DFT results

K2LiInAs2 in Cmce, substitutional Mg on the In site (Mg(In)), in the growth that favours it most / r²SCAN+rVV10 with HSE06 band edges / defect formation energy at mid-gap -0.11 eV
w-AlN, H–Zr complex (H(i)–Zr(Al)) / HSE06 (remark: at or just beyond a band edge in HSE06) / (-1/-2) level relative to the valence band maximum 5.84 eV / (-1/-2) level's depth below the conduction band minimum -0.24 eV
Hf7ZrO16 in P-1, vacancy on the Zr sublattice (V(Zr)) / r²SCAN with HSE06 band edges (remark: further charges may be stable) / no-phonon line energy for electron trapping by the defect in charge state -3 3.59 eV / Franck–Condon shift for electron capture at charge -3 1.51 eV / average phonon energy ⟨ħω⟩ for electron trapping at a defect of charge -3 56 meV / Huang–Rhys factor (lower bound) for electron capture in the -3 charge state 26.8 / classical activation energy for non-radiative electron capture by a centre of charge -3 0.72 eV / vertical emission energy for radiative electron capture by the -3 state 2.08 eV
monoclinic ZrO2 in P21/c, Ge on Zr's site next to Ge on Zr's site / PBE0 / (+1/0) level relative to the valence band maximum 1.11 eV / (0/-2) level relative to the valence band maximum 4.09 eV / (-2/-4) level relative to the valence band maximum 4.50 eV
CdP2 in Pna21, Si on P's site, site 4a at 0.12 0.44 0.35, in the growth that favours it most / r²SCAN with HSE06 band edges / defect formation energy at mid-gap 1.17 eV
beta-NaGaO2, vacancy on the Ga sublattice (V(Ga)) / r²SCAN with HSE06 band edges (remark: further charges may be stable) / (+3/+2) level relative to the valence band maximum 0.06 eV / (+3/+2) level's depth below the conduction band minimum 4.60 eV / (+2/+1) level relative to the valence band maximum 0.42 eV / (+2/+1) level's depth below the conduction band minimum 4.23 eV / (+1/0) level relative to the valence band maximum 2.10 eV / (+1/0) level's depth below the conduction band minimum 2.56 eV
wolframite InTaO4 in P2/c, Ta on In's site / r²SCAN with HSE06 band edges / unpaired electron number in the q = +2 state 0.00 / unpaired electron number in the q = +1 state 1 / unpaired electron number in the q = 0 state 2
NbRh2 in Cmmm, (001) facet, 3 Rh termination above Nb2Rh / r2SCAN / E_vac − E_F 4.5 eV
RbNaS in P4/nmm, vacancy on the Rb sublattice (V(Rb)), in the growth that favours it most / r²SCAN+rVV10 with HSE06 band edges (remark: further charges may be stable) / defect formation energy at mid-gap 0.20 eV
BaNiO2 in Cmcm, vacancy on the Ni sublattice (V(Ni)), in the growth that favours it most / r²SCAN with HSE06 band edges (remark: further charges may be stable) / defect formation energy at mid-gap -0.02 eV
ZnSO4 in Pnma, Li on Zn's site / r²SCAN with HSE06 band edges (remark: further charges may be stable; By its imaginary polar vibration the perfect crystal would distort at 0 K, and these numbers are for the undistorted form) / no-phonon line energy for electron trapping by the defect in charge state 0 4.81 eV / Franck–Condon shift for electron capture at charge 0 1.74 eV / average phonon energy ⟨ħω⟩ for electron trapping at a defect of charge 0 85 meV / classical activation energy for non-radiative electron capture by a centre of charge 0 1.35 eV / vertical emission energy for radiative electron capture by the 0 state 3.07 eV / emission linewidth at 300 K for electron capture by the 0 charge state 0.94 eV
RbIn5S8 in C2/m, vacancy on the S sublattice (V(S)), site 4i at 0.33 0 0.02, in the growth that favours it most / r²SCAN with HSE06 band edges / E_form at the VBM (q = +2) -2.25 eV / E_form at the VBM (q = 0) 1.60 eV